Calculated properties

## InGaZnO4 (P2/m), Re on Ga's site, with its cations ordered, in its lowest form at each charge
HSE06 results
remark: not checked against measurements
ΔE_form at ε_vol = -1.5% (hydrostatic), q = +4, EF at VBM: 377 meV
strain-induced shift in formation energy under -2% in-plane biaxial strain on (001), q = +4, EF = E_VBM: -231 meV
strain-induced shift in formation energy under +2% in-plane biaxial strain on (001), q = +4, EF = E_VBM: 50 meV
ΔE^f (q = +4, EF = Ev, σ ∥ [100], ε = -1%): 23 meV
ΔE^f (q = +4, EF = Ev, σ ∥ [100], ε = +1%): -32 meV

## monoclinic ZrO2, As_{Zr}, in its lowest form at each charge
HSE06 results
remark: not checked against measurements
ΔE_form at ε_vol = -1.5% (hydrostatic), q = -1, EF at VBM: 119 meV
ΔE_form at ε_vol = +1.5% (hydrostatic), q = -1, EF at VBM: -99 meV
strain-induced shift in formation energy under -2% in-plane biaxial strain on (001), q = -1, EF = E_VBM: 193 meV
strain-induced shift in formation energy under +2% in-plane biaxial strain on (001), q = -1, EF = E_VBM: -203 meV
ΔE^f (q = -1, EF = Ev, σ ∥ [100], ε = -1%): 82 meV
ΔE^f (q = -1, EF = Ev, σ ∥ [100], ε = +1%): -84 meV

## periclase (MgO), Li_{Mg}, in its lowest form at each charge
HSE06 results
remark: the supercell may bias an open shell's anisotropy; not checked against measurements
ΔE^f (q = 0, hydrostatic, ΔV/V0 = -1.5%): 3 meV
ΔE^f (q = 0, hydrostatic, ΔV/V0 = +1.5%): -8 meV
strain-induced change in formation energy of the defect in charge state 0, most favourable orientation, (001) biaxial strain of -2%: -19 meV
strain-induced change in formation energy of the defect in charge state 0, most favourable orientation, (001) biaxial strain of +2%: -38 meV
E_form(ε = -1%) − E_form(ε = 0), uniaxial σ ∥ [110], q = 0, lowest-energy orientation: -3 meV
E_form(ε = +1%) − E_form(ε = 0), uniaxial σ ∥ [110], q = 0, lowest-energy orientation: -13 meV

## diamond cubic Si (Fd-3m), vacancy of Si next to interstitial F, in its lowest form at each charge
HSE06 results
remark: the spin is unsure
ΔE_form at ε_vol = -1.5% (hydrostatic), q = -1, EF at VBM: -21 meV
ΔE_form at ε_vol = +1.5% (hydrostatic), q = -1, EF at VBM: 3 meV
change in defect formation energy at +2% biaxial strain in the (001) plane, most favorable orientation, charge state -1, Fermi level at the VBM: -247 meV
formation energy at -1% strain under [110] uniaxial stress relative to the unstrained crystal, charge state -1, energetically most favourable orientation, Fermi level at the valence band maximum: -136 meV
formation energy at +1% strain under [110] uniaxial stress relative to the unstrained crystal, charge state -1, energetically most favourable orientation, Fermi level at the valence band maximum: -80 meV

## wurtzite AlN, Ti_{Al}, in its lowest form at each charge
HSE06 results
remark: not checked against measurements
ΔE_form at ε_vol = -1.5% (hydrostatic), q = +1, EF at VBM: 55 meV
ΔE_form at ε_vol = +1.5% (hydrostatic), q = +1, EF at VBM: -52 meV
strain-induced shift in formation energy under -2% in-plane biaxial strain on (001), q = +1, EF = E_VBM: -15 meV
strain-induced shift in formation energy under +2% in-plane biaxial strain on (001), q = +1, EF = E_VBM: 9 meV
formation energy at -1% strain under [100] uniaxial stress relative to the unstrained crystal, charge state +1, energetically most favourable orientation, Fermi level at the valence band maximum: -8 meV
formation energy at +1% strain under [100] uniaxial stress relative to the unstrained crystal, charge state +1, energetically most favourable orientation, Fermi level at the valence band maximum: 4 meV

## β-Ga2O3 (C2/m), (Li_{Ga}–H_{i}) defect complex, in its lowest form at each charge
HSE06 results
remark: the supercell may bias an open shell's anisotropy; not checked against measurements
ΔE_form at ε_vol = -1.5% (hydrostatic), q = +1, EF at VBM: 69 meV
ΔE_form at ε_vol = +1.5% (hydrostatic), q = +1, EF at VBM: -75 meV
strain-induced shift in formation energy under -2% in-plane biaxial strain on (001), q = +1, EF = E_VBM: 272 meV
strain-induced shift in formation energy under +2% in-plane biaxial strain on (001), q = +1, EF = E_VBM: -246 meV
ΔE^f (q = +1, EF = Ev, σ ∥ [100], ε = -1%): 101 meV
ΔE^f (q = +1, EF = Ev, σ ∥ [100], ε = +1%): -102 meV

## low quartz (SiO2), (F_{i}–H_{i}) defect complex, in its lowest form at each charge
HSE06 results
remark: the supercell may bias an open shell's anisotropy; not checked against measurements
ΔE_form at ε_vol = -1.5% (hydrostatic), q = +1, EF at VBM: 28 meV
strain-induced shift in formation energy under -2% in-plane biaxial strain on (001), q = +1, EF = E_VBM: -22 meV
formation energy at -1% strain under [100] uniaxial stress relative to the unstrained crystal, charge state +1, energetically most favourable orientation, Fermi level at the valence band maximum: -17 meV

## L12 Al3Sc, Rh_{Al}
PBEsol results
remark: not checked against measurements
formation energy relative to the unstrained crystal at -1.5% hydrostatic volume strain: -26 meV
formation energy relative to the unstrained crystal at +1.5% hydrostatic volume strain: 27 meV
strain-induced change in formation energy for the most favourable defect orientation, (001) biaxial strain of -2%: -89 meV
strain-induced change in formation energy for the most favourable defect orientation, (001) biaxial strain of +2%: -3 meV
formation enthalpy change with uniaxial loading along [100] to -1% strain, for the preferred defect orientation: -34 meV
formation enthalpy change with uniaxial loading along [100] to +1% strain, for the preferred defect orientation: 0 meV

## α-GaN, Mg_{Ga}, in its lowest form at each charge
HSE06 results
remark: not checked against measurements
ΔE_form at ε_vol = -1.5% (hydrostatic), q = -1, EF at VBM: 57 meV
ΔE_form at ε_vol = +1.5% (hydrostatic), q = -1, EF at VBM: -59 meV
strain-induced shift in formation energy under -2% in-plane biaxial strain on (001), q = -1, EF = E_VBM: 63 meV
strain-induced shift in formation energy under +2% in-plane biaxial strain on (001), q = -1, EF = E_VBM: -232 meV
formation energy at -1% strain under [100] uniaxial stress relative to the unstrained crystal, charge state -1, energetically most favourable orientation, Fermi level at the valence band maximum: -25 meV
formation energy at +1% strain under [100] uniaxial stress relative to the unstrained crystal, charge state -1, energetically most favourable orientation, Fermi level at the valence band maximum: -52 meV

## zinc-blende InP (F-43m), (O_{P}–V_{In}) defect complex, in its lowest form at each charge
HSE06 results
ΔE_form at ε_vol = -1.5% (hydrostatic), q = -2, EF at VBM: -227 meV
ΔE_form at ε_vol = +1.5% (hydrostatic), q = -2, EF at VBM: 198 meV
change in defect formation energy at -2% biaxial strain in the (001) plane, most favorable orientation, charge state -2, Fermi level at the VBM: -464 meV
change in defect formation energy at +2% biaxial strain in the (001) plane, most favorable orientation, charge state -2, Fermi level at the VBM: -38 meV
formation energy at -1% strain under [110] uniaxial stress relative to the unstrained crystal, charge state -2, energetically most favourable orientation, Fermi level at the valence band maximum: -197 meV
formation energy at +1% strain under [110] uniaxial stress relative to the unstrained crystal, charge state -2, energetically most favourable orientation, Fermi level at the valence band maximum: -29 meV

## 4H-SiC (P6_3mc), Os_{Si}, in its lowest form at each charge
HSE06 results
remark: not checked against measurements
ΔE_form at ε_vol = -1.5% (hydrostatic), q = +1, EF at VBM: 122 meV
ΔE_form at ε_vol = +1.5% (hydrostatic), q = +1, EF at VBM: -117 meV
strain-induced shift in formation energy under -2% in-plane biaxial strain on (001), q = +1, EF = E_VBM: 400 meV
strain-induced shift in formation energy under +2% in-plane biaxial strain on (001), q = +1, EF = E_VBM: -224 meV
formation energy at -1% strain under [100] uniaxial stress relative to the unstrained crystal, charge state +1, energetically most favourable orientation, Fermi level at the valence band maximum: 119 meV
formation energy at +1% strain under [100] uniaxial stress relative to the unstrained crystal, charge state +1, energetically most favourable orientation, Fermi level at the valence band maximum: -34 meV

## alpha-Al2O3 (R-3c), (F_{O}–Mg_{Al}) defect complex, in its lowest form at each charge
HSE06 results
remark: the supercell may bias an open shell's anisotropy; not checked against measurements
ΔE_form at ε_vol = -1.5% (hydrostatic), q = +1, EF at VBM: 143 meV
ΔE_form at ε_vol = +1.5% (hydrostatic), q = +1, EF at VBM: -144 meV
strain-induced shift in formation energy under -2% in-plane biaxial strain on (001), q = +1, EF = E_VBM: 365 meV
strain-induced shift in formation energy under +2% in-plane biaxial strain on (001), q = +1, EF = E_VBM: -200 meV
formation energy at -1% strain under [100] uniaxial stress relative to the unstrained crystal, charge state +1, energetically most favourable orientation, Fermi level at the valence band maximum: 40 meV
formation energy at +1% strain under [100] uniaxial stress relative to the unstrained crystal, charge state +1, energetically most favourable orientation, Fermi level at the valence band maximum: -51 meV

## bixbyite In2O3 (Ia-3), Li on In's site, in its lowest form at each charge
HSE06 results
remark: not checked against measurements
ΔE_form at ε_vol = -1.5% (hydrostatic), q = -2, EF at VBM: 7 meV
ΔE_form at ε_vol = +1.5% (hydrostatic), q = -2, EF at VBM: -22 meV
change in defect formation energy at -2% biaxial strain in the (001) plane, most favorable orientation, charge state -2, Fermi level at the VBM: -94 meV
change in defect formation energy at +2% biaxial strain in the (001) plane, most favorable orientation, charge state -2, Fermi level at the VBM: -125 meV
formation energy at -1% strain under [110] uniaxial stress relative to the unstrained crystal, charge state -2, energetically most favourable orientation, Fermi level at the valence band maximum: -17 meV
formation energy at +1% strain under [110] uniaxial stress relative to the unstrained crystal, charge state -2, energetically most favourable orientation, Fermi level at the valence band maximum: -17 meV

## hcp Co (P63/mmc), Cu on Co's site
RPBE results
remark: this method missed its lab check
formation energy relative to the unstrained crystal at -1.5% hydrostatic volume strain: 20 meV
formation energy relative to the unstrained crystal at +1.5% hydrostatic volume strain: -20 meV
E_f(ε) − E_f(0) for biaxial strain ε = -2% in the (001) plane: 32 meV
E_f(ε) − E_f(0) for biaxial strain ε = +2% in the (001) plane: -44 meV
formation energy change ΔE_form (uniaxial stress ∥ [100], -1% strain): 5 meV
formation energy change ΔE_form (uniaxial stress ∥ [100], +1% strain): -6 meV

## wurtzite ZnO (P6_3mc), Cu_{Zn}, in its lowest form at each charge
HSE06 results
remark: not checked against measurements
ΔE_form at ε_vol = -1.5% (hydrostatic), q = +1, EF at VBM: 7 meV
ΔE_form at ε_vol = +1.5% (hydrostatic), q = +1, EF at VBM: -9 meV
strain-induced shift in formation energy under -2% in-plane biaxial strain on (001), q = +1, EF = E_VBM: -25 meV
strain-induced shift in formation energy under +2% in-plane biaxial strain on (001), q = +1, EF = E_VBM: -90 meV
formation energy at -1% strain under [100] uniaxial stress relative to the unstrained crystal, charge state +1, energetically most favourable orientation, Fermi level at the valence band maximum: 9 meV
formation energy at +1% strain under [100] uniaxial stress relative to the unstrained crystal, charge state +1, energetically most favourable orientation, Fermi level at the valence band maximum: -21 meV

## monoclinic HfO2, Re_{Hf}, in its lowest form at each charge
HSE06 results
remark: the supercell may bias an open shell's anisotropy; not checked against measurements
ΔE_form at ε_vol = -1.5% (hydrostatic), q = +1, EF at VBM: -110 meV
ΔE_form at ε_vol = +1.5% (hydrostatic), q = +1, EF at VBM: 99 meV
strain-induced shift in formation energy under -2% in-plane biaxial strain on (001), q = +1, EF = E_VBM: -271 meV
strain-induced shift in formation energy under +2% in-plane biaxial strain on (001), q = +1, EF = E_VBM: 170 meV
ΔE^f (q = +1, EF = Ev, σ ∥ [100], ε = -1%): -56 meV
ΔE^f (q = +1, EF = Ev, σ ∥ [100], ε = +1%): 55 meV

## C (Fd-3m), Ru_{C}, in its lowest form at each charge
HSE06 results
ΔE_form at ε_vol = -1.5% (hydrostatic), q = -1, EF at VBM: 564 meV
ΔE_form at ε_vol = +1.5% (hydrostatic), q = -1, EF at VBM: -551 meV
change in defect formation energy at -2% biaxial strain in the (001) plane, most favorable orientation, charge state -1, Fermi level at the VBM: 1160 meV
change in defect formation energy at +2% biaxial strain in the (001) plane, most favorable orientation, charge state -1, Fermi level at the VBM: -1584 meV
formation energy at -1% strain under [110] uniaxial stress relative to the unstrained crystal, charge state -1, energetically most favourable orientation, Fermi level at the valence band maximum: 243 meV
formation energy at +1% strain under [110] uniaxial stress relative to the unstrained crystal, charge state -1, energetically most favourable orientation, Fermi level at the valence band maximum: -424 meV

## zinc-blende Si0.5Ge0.5, Si_{i}, an ordered alloy, in its lowest form at each charge
HSE06 results
remark: not checked against measurements
ΔE^f (q = 0, hydrostatic, ΔV/V0 = -1.5%): 120 meV
ΔE^f (q = 0, hydrostatic, ΔV/V0 = +1.5%): -118 meV
strain-induced change in formation energy of the defect in charge state 0, most favourable orientation, (001) biaxial strain of -2%: 166 meV
strain-induced change in formation energy of the defect in charge state 0, most favourable orientation, (001) biaxial strain of +2%: -267 meV
E_form(ε = -1%) − E_form(ε = 0), uniaxial σ ∥ [110], q = 0, lowest-energy orientation: 8 meV
E_form(ε = +1%) − E_form(ε = 0), uniaxial σ ∥ [110], q = 0, lowest-energy orientation: -114 meV

## beta-Si3N4, N_{i}, in its lowest form at each charge
HSE06 results
remark: the supercell may bias an open shell's anisotropy; not checked against measurements
ΔE^f (q = 0, hydrostatic, ΔV/V0 = -1.5%): 279 meV
ΔE^f (q = 0, hydrostatic, ΔV/V0 = +1.5%): -275 meV
strain-induced shift in formation energy under -2% in-plane biaxial strain on (001), charge state q = 0: 827 meV
strain-induced shift in formation energy under +2% in-plane biaxial strain on (001), charge state q = 0: -847 meV
E_form(ε = -1%) − E_form(ε = 0), uniaxial σ ∥ [100], q = 0, lowest-energy orientation: 16 meV
E_form(ε = +1%) − E_form(ε = 0), uniaxial σ ∥ [100], q = 0, lowest-energy orientation: -202 meV

## CsCl-type RuAl, Mn_{Ru}
PBEsol results
remark: not checked against measurements
formation energy relative to the unstrained crystal at -1.5% hydrostatic volume strain: 3 meV
formation energy relative to the unstrained crystal at +1.5% hydrostatic volume strain: -8 meV
E_f(ε) − E_f(0) for biaxial strain ε = -2% in the (001) plane: -14 meV
E_f(ε) − E_f(0) for biaxial strain ε = +2% in the (001) plane: -24 meV
formation energy change ΔE_form (uniaxial stress ∥ [100], -1% strain): 0 meV
formation energy change ΔE_form (uniaxial stress ∥ [100], +1% strain): -3 meV

## A-La2O3, H_{i}, in its lowest form at each charge
HSE06 results
remark: not checked against measurements
ΔE_form at ε_vol = -1.5% (hydrostatic), q = -1, EF at VBM: 34 meV
ΔE_form at ε_vol = +1.5% (hydrostatic), q = -1, EF at VBM: -39 meV
strain-induced shift in formation energy under -2% in-plane biaxial strain on (001), q = -1, EF = E_VBM: 136 meV
strain-induced shift in formation energy under +2% in-plane biaxial strain on (001), q = -1, EF = E_VBM: -227 meV
formation energy at -1% strain under [100] uniaxial stress relative to the unstrained crystal, charge state -1, energetically most favourable orientation, Fermi level at the valence band maximum: -21 meV
formation energy at +1% strain under [100] uniaxial stress relative to the unstrained crystal, charge state -1, energetically most favourable orientation, Fermi level at the valence band maximum: -28 meV

## hcp Ru, Li_{Ru}
PBEsol results
remark: this method missed its lab check
formation energy relative to the unstrained crystal at -1.5% hydrostatic volume strain: -49 meV
formation energy relative to the unstrained crystal at +1.5% hydrostatic volume strain: 35 meV
E_f(ε) − E_f(0) for biaxial strain ε = -2% in the (001) plane: -172 meV
E_f(ε) − E_f(0) for biaxial strain ε = +2% in the (001) plane: 71 meV
formation energy change ΔE_form (uniaxial stress ∥ [100], -1% strain): -30 meV
formation energy change ΔE_form (uniaxial stress ∥ [100], +1% strain): 16 meV

## ordered Hf0.5Zr0.5O2 (Pc), Co_{Hf}, an ordered alloy, in its lowest form at each charge
HSE06 results
remark: the supercell may bias an open shell's anisotropy; not checked against measurements
ΔE_form at ε_vol = -1.5% (hydrostatic), q = -3, EF at VBM: 122 meV
ΔE_form at ε_vol = +1.5% (hydrostatic), q = -3, EF at VBM: -124 meV
strain-induced shift in formation energy under -2% in-plane biaxial strain on (001), q = -3, EF = E_VBM: 15 meV
strain-induced shift in formation energy under +2% in-plane biaxial strain on (001), q = -3, EF = E_VBM: -122 meV
ΔE^f (q = -3, EF = Ev, σ ∥ [100], ε = -1%): -42 meV
ΔE^f (q = -3, EF = Ev, σ ∥ [100], ε = +1%): 29 meV